At the r²SCAN level, Ti$_{2}$SiAs$_{3}$ [No. 115] shows an imaginary part of the interband dielectric function at 3 eV of 23 and an imaginary part of the interband dielectric function at 5 eV of 14.